Na2CaPbCl6 (R3), S substituting for Cl (site 2 of 2), 1 in 18 by SOGGA11 => total magnetic moment per cell 1 μ_B, largest local magnetic moment (spin contribution) 0.490 μ_B
La$_3$ScO$_6$ (Amm2) by HSE06 => theoretical minimum vertical band gap 5.248 eV
Pt$_4$S$_2$Se$_3$Te$_3$ (Pm), neutral vacancy on the Se sublattice (site 1 of 3), 24-atom cell, from the pure elements by rev-vdW-DF2 (remark: doubtful: it includes the strain energy of another functional's geometry) => ΔE$_f$ 1.70 eV
HfSn3S4Se2Te2 (Cm) by r²SCAN+D3(BJ) => ρ$_{calc}$ 5.650 g/cm3, ⟨d$_{NN}$⟩ 2.624 Å, unit-cell parameter a 12.63 Å, unit-cell edge length b 7.560 Å, c 9.105 Å, lattice angle β of the conventional cell 133.3 °
BaCaAu$_2$ (P4/mmm), Rb incorporated on the Ba sublattice, 1 in 8 by PBEsol => near-Fermi-level density of states (DOS, window half-width ≈ 0.4 eV) 0.618 states/eV per atom
CaScSe2 (R-3m), (11-20) surface, 7.9 Å film by LDA (remark: doubtful: it includes the strain energy of another functional's geometry) => surface formation energy 1.04 J/m2
(010) La$_4$RuIr surface (Cmmm), 14.2 Å film by HSE06 => near-Fermi-level density of states (DOS, window half-width ≈ 0.2 eV) 0.501 states/eV per atom
Ga2PSb (P1), neutral Ga vacancy (site 5 of 6), 24-atom cell by optPBE-vdW => theoretical highest occupied to lowest unoccupied eigenvalue gap 0.000 eV
LaPd$_3$In$_2$ (P6$_3$/mmc), neutral vacancy on the In sublattice, 36-atom cell by vdW-DF-C09 => near-Fermi-level density of states (DOS, window half-width ≈ 0.4 eV) 0.551 states/eV per atom
Ir$_4$Ru (I4/m) by r2SCAN => theoretical bandgap 0.00 eV
RbB2NbO6 (Pmn21), Mo substituting for Nb, 1 in 4 by HSE06 (remark: doubtful) => theoretical max. energy gap near E$_F$ 2.327 eV
Hf4NbZn5 (P4/mmm), (101) surface, 6.5 Å film by PBEsol => surface formation energy 2.07 J/m2
SrBiVO5 (P-1), Cl substituting for O (site 3 of 5), 1 in 20 by r2SCAN => theoretical max. energy gap near E$_F$ 2.119 eV, theoretical highest occupied to lowest unoccupied eigenvalue gap 0.982 eV
Ti$_6$PtGe$_2$ (P$\bar{6}$2m) by PBEsol => bulk modulus 148 GPa
Hf$_3$N$_2$O$_3$ (Cm), Se incorporated on the N sublattice (site 1 of 4), 1 in 8 by vdW-DF2 (remark: doubtful: it includes the strain energy of another functional's geometry) => substitutional energy 4.22 eV
CoPtCu (I4mm), (110) surface, 11.3 Å film by HSE06 (remark: doubtful: it includes the strain energy of another functional's geometry) => surface formation energy 1.75 J/m2
chalcopyrite CdGeAs$_2$ (I$\bar{4}$2d), Sr incorporated on the Cd sublattice, 1 in 8 by PET-OMat-S (machine-learned potential) => substitutional energy -0.68 eV
MgNbGa$_2$ (P4/mmm), Zn incorporated on the Mg sublattice, 1 in 8 by r²SCAN+rVV10 => near-Fermi-level density of states (DOS, window half-width ≈ 0.4 eV) 0.471 states/eV per atom
Au$_6$InSb (Pmm2) by HSE06 => near-Fermi-level density of states (DOS, window half-width ≈ 0.4 eV) 0.229 states/eV per atom
CsMnBiCl6 (P312) by r²SCAN+rVV10 (remark: doubtful) => orientationally averaged effective hole mass (harmonic average) 5.176 m0
KNaSn$_2$Cl$_6$ (R3), neutral Na-on-Sn antisite defect (6-fold site), 30-atom cell, from the pure elements by r²SCAN+D3(BJ)-ATM => ΔE$_f$ -1.46 eV
Sr$_3$CaFe$_4$O$_{12}$ (P4/mmm), Ru incorporated on the Fe sublattice, 1 in 8 by PBEsol (remark: doubtful) => substitutional energy 1.32 eV
MgRu2B2 (P4/mbm), Pt substituting for Ru, 1 in 12 by LDA => near-Fermi-level density of states (DOS, window half-width ≈ 0.4 eV) 0.376 states/eV per atom
(10$\bar{1}$0) Rb$_2$LiCrI$_6$ surface (P$\bar{3}$m1), 13.6 Å film by HSE06 => ⟨d$_{NN}$⟩ 2.961 Å, film thickness measured between the outermost atomic centers 11.48 Å, minimum interatomic distance 2.748 Å
Ti$_2$MoC$_2$Si (P$\bar{6}$m2) by r2SCAN => near-Fermi-level density of states (DOS, window half-width ≈ 0.4 eV) 0.400 states/eV per atom
Hf$_3$Ir$_5$B$_2$ (P4/mbm), Co incorporated on the Ir sublattice (4-fold site), 1 in 20 by PBEsol => substitutional energy -0.09 eV
TiAuIn$_2$ (P4/mmm), Ga incorporated on the In sublattice, 1 in 16 by SevenNet-l3i5 (machine-learned potential) => substitutional energy -0.43 eV
Sc$_3$Pt$_2$Ga$_3$, (10$\bar{1}$0)-cut slab, about 12 Å thick (on the ordered crystal's own axes) by HISS => WF 3.61 eV
Sr2IrZn (R3m), La substituting for Sr (site 1 of 2), 1 in 14 by PBEsol => near-Fermi-level density of states (DOS, window half-width ≈ 0.4 eV) 0.606 states/eV per atom
TiNi$_4$Au (F$\bar{4}$3m), neutral Ni-on-Ti antisite defect, 24-atom cell, from the pure elements by HSE06 (remark: doubtful: it includes the strain energy of another functional's geometry) => ΔE$_f$ 1.82 eV
Ti$_4$Ta$_3$CrN$_6$ (C2/m) by r2SCAN => cell volume per atom 10.9 Å³/atom
Cu$_2$HfSe$_2$S (P2$_1$/m) by LDA (VWN) (remark: doubtful: it includes the strain energy of another functional's geometry) => ΔH$_{mix}$ relative to Cu$_2$HfS$_3$ (P21/m) and Cu$_2$HfSe$_3$ (P21/m) -9.500 meV per atom